First-principles data

1. InAgAuPt (P42/mmc, no. 131): OFR2 formation energy -0.22 eV/atom
2. Ga2SbSe (P4/mmm, no. 123): HSE06 formation energy -0.20 eV/atom
3. CuBC4N4 (P-43m), -2.4% biaxial strain in the (001) plane: r²SCAN E_strained − E_unstrained 1.361 meV per atom, mean in-plane normal stress in the tension-positive convention -0.570 GPa
4. AlGa3InSb5 (R3m, no. 160), under biaxial strain of +2% in the (0001) plane, other dimensions fixed: r²SCAN (remark: without LO-TO splitting) highest optical phonon frequency at Γ 311 1/cm
5. Al2Au3Ca (P6/mmm, no. 191): HSE06 (remark: doubtful) DOS within ~0.4 eV of EF 0.342 states/eV per atom
6. SnMgLi2Se4 (I-4, no. 82): PBEsol static dielectric constant κ 8.0
7. CuInSSe (I212121), -2.25% uniaxial strain along [001]: r²SCAN (remark: without LO-TO splitting) highest optical phonon frequency at Γ 300 1/cm
8. Co2MoTa (Cmmm, no. 65): MACE-MPA-0 (machine-learned potential) Hill shear modulus 77.69 GPa, E_VRH 209.6 GPa, polycrystalline Poisson's ratio ν (Hill average) 0.349, longitudinal wave speed cL in a polycrystal 5.281 km s⁻¹, transverse acoustic velocity vT in polycrystalline form 2.542 km s⁻¹, Debye temperature (elastic) 356.1 K
9. SnInPd (Ima2, no. 46): PBEsol incompressibility 101 GPa
10. Pt2RhSc (P4/mmm, no. 123), -2% axial strain in the [100] direction: PBEsol (remark: without LO-TO splitting) highest optical phonon frequency at Γ 247 1/cm
11. TlSe-type GaInSe2 (I4/mcm, no. 140): HSE06 calculated E_gap 0.00 eV
12. Pd3Mg2Sb (P-3m1, no. 164), -1.2% biaxial strain parallel to (0001): HSE06 DOS within ~0.2 eV of EF 0.295 states/eV per atom, E_strained − E_unstrained 3.017 meV per atom, mean in-plane normal stress in the tension-positive convention -2.634 GPa
13. RhAg2RbF6 (R-3, no. 148), -0.8% biaxial strain parallel to (11-20): r²SCAN (remark: without LO-TO splitting) highest optical phonon frequency at Γ 519 1/cm
14. half-Heusler ZrIrAs (F-43m): r²SCAN softest optical mode frequency at q = 0 (negative if unstable) 169.3 1/cm, direction-averaged lattice contribution to the thermal conductivity at 300 K 12.21 W m⁻¹ K⁻¹, isotopically pure lattice thermal conductivity κ_pure at 300 K, averaged over x, y and z 12.50 W m⁻¹ K⁻¹
15. Na3H2At (I4/mmm, no. 139), under biaxial strain of +2% in the (001) plane, other dimensions fixed: HISS+SOC calculated E_gap 3.97 eV
16. SnAlMo3Nb3 (R3, no. 146): PBEsol (remark: doubtful) phonon contribution to the basal-plane electrical resistivity at 300 K 143.6 micro-ohm cm, c-axis resistivity due to electron-phonon scattering at 300 K 131.9 micro-ohm cm, λe-ph 0.555, electron mean free path (EMFP) at 300 K 2.262 nm
17. Au2RhZr (P4/mmm, no. 123): LDA DOS within ~0.2 eV of EF 1.029 states/eV per atom, mean Fermi speed 2.383 10⁵ m/s
18. ScK2SbTe3S (Pm, no. 6): vdW-DF2 (remark: doubtful: it includes the strain energy of another functional's geometry) enthalpy of mixing ΔH_mix from the P2/m end members K2ScSbTe4 and K2ScSbS4 22.83 meV per atom
19. BiSnO2Br (I4mm, no. 107): rev-vdW-DF2 (remark: without LO-TO splitting) highest optical phonon frequency at Γ 412 1/cm
20. Ge2STe (R3m, no. 160), 6 GPa: LDA atomic volume 20.0 Å^3/atom
21. SnAu2MgSe3Te (Cm, no. 8): HSE06 calculated minimum direct energy gap 0.455 eV, hole effective mass (harmonic mean over directions) 0.151 mₑ
22. RbFr2H3 (I4/mmm, no. 139), -2% biaxial strain parallel to (100): SG4 (remark: without LO-TO splitting) highest optical phonon frequency at Γ 655 1/cm
23. Ag4PdRh (Pmmm, no. 47): WC DOS within ~0.2 eV of EF 0.581 states/eV per atom, degree of spin polarisation around EF -22.67 %, max. atomic spin moment ms 0.444 μ_B
24. AgTi2 (I4/mmm, no. 139), ε = -1.5% along [001], all other strain components zero: TM DOS within ~0.2 eV of EF 0.576 states/eV per atom, mean Fermi speed 3.659 10⁵ m/s